Simulation summary

When initially bare Mo(110), after adsorbing 10.7 S per nm² (0.84 nm² cell) is calculated with r2SCAN+rVV10 (remark: from a provisional projection), the mean S-Mo ICOHP for added sulfur bonded to 3 Mo is -3.33 eV and the mean sulfur–molybdenum bond order (ICOBI) for added sulfur bound to 3 Mo is 0.59.